HSE06 gives a pair made of a substitutional hafnium impurity at the aluminum site and a substitutional lithium impurity at the aluminum site in wurtzite aluminum nitride [P63mc] (charge +1, spin 1, about Cs symmetry, nucleus: N with 4 Al at 1.87 to 1.90 Å, 2.91 Å from the atom with the most spin, mean of 2 alike) a principal ¹⁴N hyperfine value (smallest in size) of 0.27 MHz, a principal ¹⁴N hyperfine value (middle in size) of 0.28 MHz, a principal ¹⁴N hyperfine value (largest in size) of 4.35 MHz and a core-polarization part of the isotropic ¹⁴N hyperfine coupling of -1.26 MHz.